Calculated properties

PtWSe4 (P2/m)
functional: PBEsol
density of states within about 0.2 eV of the Fermi level: 0.528 states/eV per atom

CsTlTiH6 (P3m1)
functional: HSE06
theoretical band gap: 2.4 eV